{"formula": "zinc-blende SiGe", "case": "pair made of Ge-site B and a vacant Si site, an ordered alloy, charge 0, spin 1/2, about Cs symmetry, nucleus: Ge with 3 Si at 2.41 to 2.48 Å, 3.69 Å from the atom with the most spin, mean of 2 alike", "xc": "HSE", "remark": "rough, as it's sensitive to the k-mesh; the isotropic part lacks core polarization", "principal ⁷³Ge hyperfine value (smallest in size) [MHz]": -30.4, "principal ⁷³Ge hyperfine value (middle in size) [MHz]": -31.3, "principal ⁷³Ge hyperfine value (largest in size) [MHz]": -36.7}
{"formula": "diamond-cubic Ge", "sg": "Fd-3m", "case": "vacancy, at the measured lattice, charge -1, spin 1/2, about Cs symmetry, nucleus: Ge with 4 Ge at 2.45 to 2.49 Å, 2.49 Å from the atom with the most spin", "xc": "HSE", "remark": "probably depends on the cell's size; sensitive to the k-mesh; the isotropic part lacks core polarization", "principal ⁷³Ge hyperfine value (smallest in size) [MHz]": -6.85, "principal ⁷³Ge hyperfine value (middle in size) [MHz]": -7.64, "principal ⁷³Ge hyperfine value (largest in size) [MHz]": -11.8}
{"formula": "α-quartz GeO2", "sg": "P3121", "case": "B on Ge's site, charge +1, spin 1, about C1 symmetry, nucleus: Ge with 4 O at 1.72 to 1.83 Å, 4.13 Å from the atom with the most spin", "xc": "HSE", "remark": "a lower, rearranged state exists; the isotropic part lacks core polarization", "principal ⁷³Ge hyperfine value (smallest in size) [MHz]": 6.46, "principal ⁷³Ge hyperfine value (middle in size) [MHz]": 6.68, "principal ⁷³Ge hyperfine value (largest in size) [MHz]": 6.74}
{"formula": "α-quartz SiO2", "sg": "P3221", "case": "C on O's site next to Ge on Si's site, charge 0, spin 1, about C1 symmetry, nucleus: Ge with 3 O at 1.73 to 1.74 Å and 1 C at 1.85 Å, part of the defect, 1.85 Å from the atom with the most spin", "xc": "HSE", "remark": "the isotropic part lacks core polarization", "principal ⁷³Ge hyperfine value (smallest in size) [MHz]": 13.0, "principal ⁷³Ge hyperfine value (middle in size) [MHz]": 13.7, "principal ⁷³Ge hyperfine value (largest in size) [MHz]": 16.2}
{"formula": "Si-I", "case": "pair made of a substitutional Ge atom and Co in an interstitial position, charge +1, spin 1, about C2v symmetry, nucleus: Ge with 4 Si at 2.39 to 2.43 Å and 1 Co at 2.77 Å, part of the defect, 2.77 Å from the atom with the most spin", "xc": "HSE", "remark": "the isotropic part lacks core polarization", "principal ⁷³Ge hyperfine value (smallest in size) [MHz]": -3.63, "principal ⁷³Ge hyperfine value (middle in size) [MHz]": -4.17, "principal ⁷³Ge hyperfine value (largest in size) [MHz]": -4.33}